compound  symmetry  theory  NN In–In separation [Å]  first-neighbor distance r(Au–In) [Å]  first-neighbor distance r(Ca–In) [Å]
Ca2AuIn7  P-4m2  r2SCAN  2.76  2.85  3.45